AlI adsorbed on Al/Rh-terminated RhAl(110) / r2SCAN+rVV10//rev-vdW-DF2 (remark: the same calculation in rev-vdW-DF2 missed its lab check on binding energies) / harmonic ΔG_ads at 200 °C, 10 Pa: -2.37 eV / harmonic ΔG_ads at 300 °C, 10 Pa: -2.13 eV / harmonic ΔG_ads at 400 °C, 10 Pa: -1.88 eV
SiH3N(C(CH3)(NCH3))(CH3) adsorbed on Ru/Si-terminated CsCl-type RuSi(110) / r2SCAN+rVV10//rev-vdW-DF2 (remark: the same calculation in rev-vdW-DF2 missed its lab check on binding energies; some starts fell apart, so it may be short-lived) / harmonic ΔG_ads at 200 °C, 10 Pa: -0.97 eV / harmonic ΔG_ads at 300 °C, 10 Pa: -0.66 eV / harmonic ΔG_ads at 400 °C, 10 Pa: -0.34 eV
CH2F2/Ir(211) adsorption system / rev-vdW-DF2 (remark: this method missed its lab check on binding energies) / harmonic ΔG_ads at 200 °C, 10 Pa: 0.79 eV / harmonic ΔG_ads at 300 °C, 10 Pa: 1.00 eV / harmonic ΔG_ads at 400 °C, 10 Pa: 1.20 eV
Al[CH3CH(CH2)CH3]3 adsorbed on Al3Ta(110) terminated by a layer of Al atoms / r2SCAN+rVV10//rev-vdW-DF2 (remark: the same calculation in rev-vdW-DF2 missed its lab check on binding energies; some starts fell apart, so it may be short-lived) / harmonic ΔG_ads at 200 °C, 10 Pa: 0.20 eV / harmonic ΔG_ads at 300 °C, 10 Pa: 0.50 eV / harmonic ΔG_ads at 400 °C, 10 Pa: 0.80 eV